First-principles data

- the reaction SiBrI* → SiI* + Br* on Si-terminated C54-TiSi2(111): optB88-vdW//rev-vdW-DF2 (remark: the same calculation in rev-vdW-DF2 missed its lab check; the saddle has no imaginary mode on a rigid slab) activation energy from the adsorbed reactant 0.46 eV
- am-SiO2 with a surface OH concentration of 4.1 per nm², Zr atom (in ClZr; bonded to Cl, and to 3 O of the surface) of the adsorbed product of the step O-H* + (O)2ZrCl2* → (O)3ZrCl* + HCl (earlier: ZrCl4 binds at O-H and loses Cl as HCl, then the grafted group loses Cl as HCl to another O-H), θ = 0.69 nm⁻²: PBEsol ΔSCF on r2SCAN+rVV10 geometries (remark: not checked against measurements; one small patch, and a learned potential made the glass; the surface is metastable, as it has a lower form; the product may have lower forms; less sure for a transition metal in a compound) Zr 3d5/2 binding energy shift relative to Zr bonded to 4 Cl in gas-phase ZrCl4 -0.85 eV
- free-standing monolayer h-BN hosting Ga at one B site beside one missing N atom: r2SCAN+rVV10 (remark: the conduction band edge is a weakly bound state; such values missed their lab check) transition level ε(+/0) measured down from the CBM 3.97 eV, transition level ε(0/-) measured down from the CBM 1.43 eV
- 2H-MoS2 [P63/mmc], interstitial Fe: G0W0 from r2SCAN + r2SCAN+rVV10 relaxation energies (remark: a lower state may be missing; less sure for a partly filled d or f shell; a charge may not be stable; not converged with the cell's size; not checked against measurements) transition level ε(-/2-) measured from the VBM 1.40 eV
- gas-phase dissociation InMe2(tBu) → InMe2 + tBu: B2GP-PLYP-D3(BJ)//ωB97X-D3(BJ) (remark: not checked against measurements) bond dissociation energy D_0 2.20 eV
- a-SiOCN containing 11 at.% H (Si40O40N18C10H14 cell), reaction Si-N + H2 → Si-H + H-N of one molecule with one Si-N bond, 3 typical bonds, averaged: rev-vdW-DF2 on r2SCAN+rVV10 geometries (remark: barely checked against measurements; the glass is a bond-switching model; probably about 0.2 eV too low, to judge by coupled cluster on molecules; at some sites the attacked bond doesn't fully break; at some sites a higher saddle may lie on the way) transition-state energy relative to the gas-phase molecule and pristine glass 2.57 eV, barrier height from the molecule's lowest-energy configuration adjacent to the bond 1.67 eV
- gaseous Ni(CO)3(CNMe), CNMe: methyl isocyanide: PBE0-D3(BJ) shortest Ni–C bond distance between the central atom and a ligand 1.793 angstrom, longest Ni–C distance from central atom to ligand 1.855 angstrom, intrinsic atomic orbital partial charge on the central nickel 0.69 e, central-atom Ni charge from Bader charge analysis 0.49 e
- InP (indium(III) phosphide) [F-43m], ordered alloy with sulfur at a site fraction x = 1/8 on the phosphorus sublattice, charge-neutral In8P7S cell with F-43m symmetry, sheared on the (111) plane in the [11-2] direction, remaining stresses relaxed to zero: r²SCAN shear stress (true) at 21% applied shear strain 2.25 GPa, shear stress (true) at 24.5% applied shear strain 2.47 GPa, shear stress (true) at 28% applied shear strain 2.66 GPa, shear stress (true) at 31.5% applied shear strain 2.82 GPa, shear stress (true) at 35% applied shear strain 2.96 GPa, shear stress (true) at 38.5% applied shear strain 3.06 GPa
- amorphous ZrSiO4, reaction Si-O + H2O → Si-OH + H-O of one molecule with one Si-O bond, mean over 3 typical bonds: r2SCAN+rVV10 (remark: barely checked against measurements; a learned potential made the glass; probably about 0.2 eV too low, to judge by coupled cluster on molecules; the search is unsure in glasses with a metal; at some sites the attacked bond doesn't fully break; at some sites a higher saddle may lie on the way; at some sites the H passes by way of another atom) transition-state energy relative to the gas-phase molecule and pristine glass 1.09 eV
- a-SiBCN containing 8 at.% H (Si28B24N54C8H10 cell), reaction B-C + H2 → B-H + H-C of one molecule with one B-C bond, one reaction site chosen for its low-lying saddle point, scissile bond 1.64 Å, target B with a first shell of 1 N and 2 C, leaving C with 2 B and 2 Si at 91°, 117° and 121° to the scissile bond: rev-vdW-DF2 on r2SCAN+rVV10 geometries (remark: barely checked against measurements; the glass is a bond-switching model; other bonds change too; this glass's gap and easiest reactions may be those of defects; probably about 0.2 eV too low, to judge by coupled cluster on molecules) transition-state energy relative to the gas-phase molecule and pristine glass 0.65 eV, barrier height from the molecule's lowest-energy configuration adjacent to the bond 0.84 eV
- monoclinic hafnium dioxide, Fe_Hf defect, charge +1, spin 5/2, about C1 symmetry, nucleus: Hf with 7 O at 2.04 to 2.25 Å, 3.13 Å from the atom with the most spin: r2SCAN on HSE06 geometries Voronoi spin population of the atom 0.000 electrons
- (111) surface of silicon with one H atop every top-layer Si atom, etch step (*Si)3SiH + HBr(g) → (*Si)3SiBr + H2(g) (HBr replacing H), A = 1.15 nm² per surface cell: transition-state theory on RPBE//r2SCAN+rVV10 (remark: r2SCAN+rVV10 missed its lab check on barriers) log10 of the gas-surface reaction rate per open site in s⁻¹ at 1 Torr and 25 °C, gas phase as the initial state -22.0, log10 of the gas-surface reaction rate per open site in s⁻¹ at 1 Torr and 250 °C, gas phase as the initial state -11.2, log10 of the gas-surface reaction rate per open site in s⁻¹ at 1 Torr and 600 °C, gas phase as the initial state -5.4